Calculated properties

formula; space group; system; theory; remark; γ_surf [J/m^2]
TiGeSi10N16; Pm; (20-3) surface; r²SCAN; may be polar; 2.27
rhombohedral intermetallic ZrRe2; R-3m; (10-14) slab; r²SCAN; -; 2.97
cubic intermetallic PdPtIn2; Fm-3m; (331) slab; r²SCAN; -; 0.92
orthorhombic VO2F; P212121; (110) slab; r²SCAN+rVV10; -; 0.44
Cu13O7; C2/c; (100) surface; r²SCAN+U+rVV10; -; 0.66
orthorhombic lanthanum nickel carbide (La2NiC); Cmcm; (130) slab, ISPIN = 1; LDA; -; 0.92
GdNiO3; Pnma; (100) surface; r²SCAN; -; 1.53
rhombohedral intermetallic LuNi3Cu2; R3m; (02-21) slab, ISPIN = 1; r²SCAN; -; 2.02
cubic intermetallic Ni6IrCu; Fm-3m; (100) slab; r²SCAN; -; 2.47
Hf9Mo4Ge; P63/mmc; (10-10) surface, another cut; r²SCAN; -; 2.14
orthorhombic bismuth tungsten oxide (Bi2WO6); Aea2; (110) slab; r²SCAN; -; 0.66
orthorhombic Cs3SbS4; Pnma; (111) slab; r²SCAN+rVV10; -; 0.27